{"compound": "gaseous CuFCl", "system": "name: chlorofluorocopper", "method": "ωB97X-D3(BJ)", "copper–fluorine distance [Å]": 1.731, "copper–chlorine distance [Å]": 2.086, "angle Cl-Cu-F [degrees]": 180}